compound, system, functional, remark, result
a-In–Ga–Zn–O with cation ratio In:Ga:Zn = 5:1:6, "O atom (bonded to 2 Ga and 1 Zn; 2.02 Å from the defect) at interstitial H (charge +1; as a hydroxyl; nearest metals In at 2.6 Å, Zn at 2.7 Å, In at 2.8 Å, In at 2.8 Å and Ga at 2.9 Å)", LAK on r2SCAN geometries, such values missed their lab check; a learned potential made the glass, NQCC C_Q for ¹⁷O 4.17 MHz
amorphous In-Ga oxide (In:Ga = 1:2), "O atom (bonded to 1 In and 2 Ga; to 3 Ga without the defect; 3.89 Å from the defect) at an O vacancy (charge 0; the missing O was bonded to 2 In and 1 Ga; nearest metals Ga at 1.6 Å, In at 1.7 Å, In at 2.7 Å, In at 2.9 Å and Ga at 3.4 Å)", r²SCAN, "such values missed their lab check; a learned potential made the glass; the sign means little, as η is near 1", NQCC C_Q for ¹⁷O -3.96 MHz; EFG asymmetry parameter η 0.98
a-In2O3, "O atom (bonded to 4 In; 2.97 Å from the defect) at interstitial H (charge -1; as a hydroxyl; nearest metals In at 2.3 Å, In at 2.7 Å, In at 2.7 Å, In at 2.8 Å and In at 3.1 Å)", r²SCAN, "such values missed their lab check; a learned potential made the glass; it may ionize in a larger cell; metals trap two of the electrons, and in HSE06 such forms are almost never as stable as charge +1; includes a lasting rearrangement of the glass", NQCC C_Q for ¹⁷O -1.42 MHz; EFG asymmetry parameter η 0.48
a-In–Ga–Zn–O with cation ratio In:Ga:Zn = 2:1:3, "O atom (bonded to 1 In and 3 Zn; 3.83 Å from the defect) at interstitial H (charge -1; as a hydroxyl; nearest metals Zn at 2.1 Å, Zn at 2.3 Å, Zn at 2.4 Å, In at 2.5 Å and In at 2.7 Å)", LAK on r2SCAN geometries, "such values missed their lab check; a learned potential made the glass; the structure isn't a minimum in HSE06; metals trap two of the electrons, and in HSE06 such forms are almost never as stable as charge +1; includes a lasting rearrangement of the glass; the sign means little, as η is near 1", NQCC C_Q for ¹⁷O -1.51 MHz